First-principles data

LDA predicts that intermetallic CrIr8 in I4/mmm has a calculated electronic band gap of 0.00 eV. HSE06 gives intermetallic EuHg3 in P6_3/mmc (remark: not the ground state) a calculated electronic band gap of 0.00 eV. HSE06 predicts that BaSrAl4Ge4 in Cmmm has a calculated electronic band gap of 0.00 eV. HSE06 gives ordered Cd0.5Hg0.5Te (0 0 1) in Pnma (slab thickness = 6.0 Å) a calculated electronic band gap of 1.21 eV. PBEsol predicts that the (1 0 0) surface of strontium iridium germanide SrIrGe3 in I4mm (slab thickness = 6.7 Å) has a calculated electronic band gap of 0.00 eV. LDA predicts that the (001) surface of Ir2Si in Pnma (11.5 Å film) has a calculated electronic band gap of 0.00 eV. GW (G0W0 from r2SCAN) predicts that a sheet of InSiTe3 has a calculated electronic band gap of 2.04 eV. PBEsol+DMFT predicts that the vanadium titanium molybdenum oxide V2TiMoO8 in Immm has a calculated electronic band gap of 0.30 eV. HSE06 gives intermetallic Hf5Mn4Ga (1 1 0) in P4/mmm (slab thickness = 8.9 Å) a calculated electronic band gap of 0.00 eV. HSE12 gives CsCN4O2 in P-1 a calculated electronic band gap of 3.01 eV. HSE06 predicts that the potassium mercury chloride K2HgCl4 in C2/m has a calculated electronic band gap of 3.79 eV. HSE06 predicts that ordered InP0.5As0.5 (11-20) in P-6m2 (slab thickness = 9.7 Å) has a calculated electronic band gap of 0.00 eV.